Relaxed structures from a DFT study of NO adsorbed on fluorinated β-Ga2O3(010), with 2.9 terminal F and 8.7 bridging F per nm²

They can include metastable forms and reference structures, such as a clean host or a free molecule. Learned potentials proposed many of the starting structures, and made any amorphous part.

A slab (F32Ga48NO57, net moment 1 μB), relaxed in r2SCAN+rVV10 with the first 48 atoms held:
138
Lattice="11.595 0 0 -2.9132 11.8541 0 0 0 27" pbc="T T F"
F 0.421 1.846 5.002
F 6.207 1.847 5.006
F 2.45 10.017 5.001
F 8.243 10.016 5
F 1.438 5.93 5.186
F 7.235 5.929 5.186
F 4.337 5.929 5.371
F 10.134 5.93 5.371
Ga 0.072 5.023 6.224
Ga 5.868 5.022 6.224
Ga 2.802 6.839 6.224
Ga 8.6 6.838 6.224
F 1.545 0.019 6.572
F 7.342 0.02 6.572
Ga 1.179 1.976 6.566
Ga 6.975 1.976 6.567
O 1.456 3.825 6.609
F 4.438 3.794 6.647
O 7.253 3.825 6.608
F 10.237 3.793 6.646
O 1.418 8.035 6.608
O 7.216 8.034 6.609
F -1.565 8.067 6.646
F 4.232 8.066 6.645
Ga 1.692 9.885 6.566
Ga 7.489 9.884 6.566
F 1.327 11.842 6.574
F 7.125 11.844 6.573
O 0.003 5.939 7.832
O 2.871 5.923 7.832
O 5.801 5.938 7.832
O 8.669 5.922 7.832
O 2.711 2.022 7.922
O 8.508 2.022 7.923
Ga 2.882 4.02 7.894
Ga 8.68 4.019 7.893
Ga -0.009 7.841 7.893
Ga 5.79 7.84 7.894
O 0.161 9.838 7.921
O 5.959 9.839 7.92
Ga 4.268 1.071 8.055
Ga 10.066 1.071 8.054
O 0.104 1.823 8.086
O 5.9 1.823 8.087
O 2.77 10.037 8.085
O 8.567 10.038 8.085
Ga -1.396 10.79 8.053
Ga 4.402 10.79 8.053
Ga -0.034 4.85 9.322
Ga 5.765 4.852 9.325
Ga 2.91 7.005 9.331
Ga 8.704 7.016 9.315
O 4.157 3.976 9.377
O 9.959 3.964 9.373
O -1.283 7.892 9.371
O 4.516 7.885 9.38
O 7.336 3.847 9.471
O 1.539 3.85 9.473
O 1.336 8.011 9.47
O 7.132 8.013 9.469
O 4.264 0.061 9.589
O 10.06 0.061 9.587
Ga 1.341 1.858 9.563
Ga 7.137 1.858 9.562
Ga 1.533 10.003 9.561
Ga 7.327 10.001 9.56
O -1.391 11.8 9.588
O 4.404 11.8 9.587
O 8.611 5.983 10.85
Ga 2.985 4.083 10.895
Ga 8.788 4.074 10.889
O 0.064 5.87 10.865
O 5.867 5.868 10.869
O 2.809 5.997 10.882
Ga -0.105 7.783 10.885
Ga 5.681 7.783 10.908
O 2.788 2.087 10.986
O 8.587 2.086 10.986
O 0.083 9.777 10.985
O 5.876 9.779 10.98
Ga 4.359 1.083 11.131
Ga 10.158 1.08 11.13
O 0.168 1.96 11.081
O 5.966 1.961 11.08
O 2.702 9.894 11.079
O 8.498 9.901 11.077
Ga -1.492 10.777 11.129
Ga 4.304 10.778 11.129
O -1.352 7.755 12.348
O 4.222 4.109 12.371
O 10.021 4.115 12.374
Ga 0.059 4.867 12.403
Ga 5.851 4.865 12.406
Ga 2.831 7.011 12.424
Ga 8.611 7.009 12.369
O 4.472 7.733 12.398
O 1.607 3.905 12.538
O 7.407 3.908 12.538
O 1.258 7.947 12.539
O 7.057 7.952 12.508
O 1.456 0.009 12.623
O 7.252 0.011 12.622
Ga 1.443 1.913 12.562
Ga 7.241 1.911 12.56
Ga 1.419 9.944 12.559
Ga 7.212 9.943 12.553
O 1.405 11.847 12.621
O 7.208 11.845 12.619
F -0.117 2.134 13.818
O 2.869 2.106 13.85
F 5.683 2.136 13.81
O 8.671 2.105 13.844
F 8.574 5.928 13.849
F 2.964 9.731 13.797
F 8.774 9.717 13.803
O 5.791 9.754 13.845
Ga 3.145 3.954 13.888
Ga 8.926 3.956 13.878
F 2.756 5.897 13.883
F 5.869 5.921 13.907
F 0.068 5.952 13.889
Ga -0.294 7.904 13.875
Ga 5.559 7.897 13.944
O -0.006 9.746 13.856
Ga 4.253 0.907 14.229
Ga 10.047 0.901 14.227
Ga -1.393 10.945 14.228
Ga 4.402 10.939 14.224
F 5.784 0.001 15.085
F 8.668 11.846 15.086
F 2.884 0 15.269
F 8.681 0.001 15.27
F -1.162 7.773 15.393
F 4.506 7.814 15.361
F 3.906 4.086 15.454
F 9.584 4.135 15.484
N 7.179 7.786 15.689
O 7.419 6.862 16.303
